HSE06+D3 gives a 2D sheet of ordered In0.75Ga0.25Te0.5Se0.5 (Pm) (1 ML) a calculated min. direct gap of 1.966 eV.
r2SCAN gives Mo_Ti in ordered Hf0.5Ti0.5Mn2 (F-43m) (1/4 substitution) (remark: doubtful) a lattice constant a of 6.908 Å, a ⟨d⟩ from the doped site to its 16 NNs of 2.888 Å and a relative change in volume per atom of 0.064 %.
PBEsol predicts that neutral V_La in LaMn2Al2C (P4/mmm) (24-atom simulation cell) (remark: doubtful) has a total magnetization of the cell of 7.753 Bohr magnetons.
r2SCAN gives TaNb11 (Immm) a lattice constant a of 4.665 Å, a lattice constant b of 9.331 Å, a cell parameter along the c axis of 9.940 Å, a calculated density of 9.232 g cm⁻³, an average nearest-neighbor distance of 2.848 Å and a shortest nearest-neighbor distance of 2.841 Å.
optB88-vdW gives a neutral Cu vacancy in La2Au3Cu (Pmm2) (24-atom cell) a N(E) within ~0.4 eV of EF of 0.719 states/eV per atom.
PET-OMat-S (machine-learned potential) predicts that neutral V_Pt in MgPt3 (Pm-3m) (32-atom simulation cell, Pt-rich chemical potentials) has a formation energy of 1.62 eV.
PBEsol predicts that the (110) surface of CdO (I4/mcm) (10.8 Å film) has an electron affinity (EA) of 4.81 eV.
PET-MAD-S 1.6 (machine-learned potential) predicts that a (11-20)-oriented surface of BaBePH (P3m1) (t_film = 9.9 Å) has an E_surf of 0.62 J/m^2.
optPBE-vdW predicts that Pb_Sn in Sc2Pd2Sn (P4/mbm) (1/6 substitution) (remark: doubtful: it includes the strain energy of another functional's geometry) has a substitution energy E_sub of 0.53 eV.
r²SCAN+D3(BJ) predicts that Ga2Si2O7 (P21/c) has a volume per atom of 10.8 Å³/atom.
r2SCAN gives Zn substituting for Mg in Mg2La3Au3Sn (Amm2) (1 in 8) a lattice constant a of 4.342 Å, a lattice constant b of 13.23 Å, a cell parameter along the c axis of 7.880 Å, a ⟨d⟩ from the doped site to its 12 NNs of 3.233 Å and a relative change in volume per atom of -0.724 %.
r2SCAN gives Fe6Al2B (P-62m) a N(E) within ~0.4 eV of EF of 0.499 states/eV per atom, a spin polarization P close to the Fermi level of -52.58 % and a maximum local spin moment of 2.626 Bohr magnetons.
LDA gives Ga_Al (4-fold site) in Sr2Pt4CuAl3 (P-4m2) (1/12 substitution) a N(E) within ~0.4 eV of EF of 0.445 states/eV per atom.
mBEEF predicts that Sr substituting for Ca in CaPdF4 (I4/mcm) (1 in 4) (remark: doubtful: it includes the strain energy of another functional's geometry) has a substitution energy E_sub of -0.12 eV.
PBEsol gives Ge_Ga in Zr2InGa2 (P4/mbm) (1/12 substitution) a substitution energy E_sub of 0.00 eV.
r2SCAN predicts that the (010) surface of RbCo3O6 (C2/m) (8.4 Å film) has an E_surf of 1.10 J/m^2.
HISS predicts that the (11-20) surface of KLiRhF6 (P312) (7.8 Å film) has a valence band maximum below the vacuum level of 8.68 eV.
r²SCAN+rVV10 gives a (11-20)-oriented surface of BaScIrO6 (P312) (t_film = 10.6 Å) an E_surf of 0.77 J/m^2.
PBEsol gives Ta3C2 (R-3c) a ΔHf of -0.64 eV/atom.
PBEsol+DMFT predicts that FeIr4ZnGa2 (P4/mmm) has a largest persistent d-electron local moment in the paramagnet of 2.906 Bohr magnetons and a largest instantaneous d-electron local moment of 3.052 Bohr magnetons.
PBEsol predicts that Zr4PtCu (I422) has a volume per atom of 19.0 Å³/atom.
r²SCAN+SOC predicts that Au_Al (next to 6 Al and 8 Ru) in Ru2Al3 (I4/mmm) (1/15 substitution) has a substitution energy E_sub of 2.48 eV.
PBEsol predicts that TaPd9In2 (I4/mmm) has a calculated VBM–CBM gap of 0.00 eV.
HSE06 gives Pt_Cd in Ag2CdSiS4 (Pmn2_1) (1/4 substitution) a substitution energy E_sub of 2.45 eV.
r2SCAN predicts that the (110) surface of RuFeIr4 (Pmmm) (4.4 Å film) (remark: doubtful: it includes the strain energy of another functional's geometry) has an E_surf of 2.30 J/m^2.
r2SCAN predicts that a (001)-oriented surface of TaNb6Mo2 (C2/m) (t_film = 9.2 Å) has an average nearest-neighbor distance of 2.699 Å, a film thickness (nucleus to nucleus) of 7.755 Å and a shortest nearest-neighbor distance of 2.593 Å.
N12 predicts that a (11-20)-oriented surface of NiPtBi2 (P-3m1) (t_film = 8.5 Å) has a N(E) within ~0.2 eV of EF of 0.597 states/eV per atom.
r²SCAN+rVV10 gives neutral Sn_S (site 7 of 8) in HfSn2PtS8 (P3m1) (36-atom simulation cell, with respect to the elemental phases) a formation energy of 2.13 eV.
PBEsol gives Y3TaPt12 (P4/mmm) a N(E) within ~0.4 eV of EF of 0.455 states/eV per atom.
r2SCAN gives ordered K1.5Na0.5PO3F (P-3m1) a calculated largest Eg near the Fermi energy of 5.436 eV and a calculated E_gap (HOMO-LUMO) of 5.436 eV.
SevenNet-0 (machine-learned potential) predicts that Pt2NiAl4 (R-3m) has a volume per atom of 15.1 Å³/atom.
PBEsol gives ordered Zn0.75Hg0.25S (P6_3mc) a hole conductivity effective mass (directional harmonic mean) of 0.342 m₀ and an alloy formation enthalpy from the P63mc parent compounds ZnS and HgS of 10.83 meV atom⁻¹.